{"compound": "Pb2ZnO2I2", "space_group": "C2/m", "system": "on the lattice of Pb2CdO2I2", "method": "rVV10", "lowest optical phonon frequency at Γ (imaginary shown as negative) [1/cm]": 39.01}
{"compound": "Ta3Ru4Cu", "space_group": "Pmmm", "method": "HSE06", "computed band gap [eV]": 0.00}
{"compound": "half-Heusler TiPtGe", "space_group": "F-43m", "method": "r2SCAN+SOC", "V/N [Å³ per atom]": 17.5}
{"compound": "K2CdTiO4", "space_group": "I-4", "method": "GW (G₀W₀@HSE06)", "computed minimum direct band gap [eV]": 5.632}
{"compound": "Mg4ZnCu3", "space_group": "P4/mmm", "method": "PET-MAD-S 1.6 (machine-learned potential)", "remark": "without LO-TO splitting", "top zone-centre optical mode [1/cm]": 288}
{"compound": "Ta4WV", "space_group": "P4/mmm", "method": "HSEsol", "lowest optical phonon frequency at Γ (imaginary shown as negative) [1/cm]": 18.61}
{"compound": "CsSrInCl6", "space_group": "P312", "method": "LC-ωPBE+SOC", "computed minimum direct band gap [eV]": 10.80}
{"compound": "Ta5Al", "space_group": "Cmmm", "method": "EAM (force field)", "remark": "doubtful: it relaxed to a cell whose proportions differ from the given one's by over 8%", "lowest optical phonon frequency at Γ (imaginary shown as negative) [1/cm]": 64.59}
{"compound": "Y4In3GaSe2", "space_group": "Pm", "method": "WC", "computed band gap [eV]": 0.00}
{"compound": "MoCo2", "space_group": "Cmcm", "system": "pressurized to 5 GPa", "method": "PBEsol", "lowest optical phonon frequency at Γ (imaginary shown as negative) [1/cm]": 131.1}
{"compound": "VPd", "space_group": "P4/mmm", "method": "r2SCAN", "lowest optical phonon frequency at Γ (imaginary shown as negative) [1/cm]": 161.6}
{"compound": "Ti2SSe2Te", "space_group": "P3m1", "method": "r2SCAN+D3(BJ)", "V/N [Å³ per atom]": 22.5}
{"compound": "Th4N4BrCl3", "space_group": "I4mm", "method": "PBEsol", "isotropic aggregate V_P [km/s]": 4.169, "transverse elastic wave velocity in the polycrystal [km/s]": 2.306, "Debye temperature from elastic constants [K]": 285.6}
{"compound": "Pt2AuAl", "space_group": "P4/mmm", "method": "optPBE-vdW", "V/N [Å³ per atom]": 15.9}
{"compound": "AlNbO4", "space_group": "I-4m2", "system": "(001) in-plane biaxial strain of +1%", "method": "SCAN", "V/N [Å³ per atom]": 11.4}
{"compound": "Zr2Zn2Al3In", "space_group": "Fmmm", "method": "PET-OMat-S (machine-learned potential)", "transverse elastic wave velocity in the polycrystal [km/s]": 3.354, "Debye temperature from elastic constants [K]": 422.4}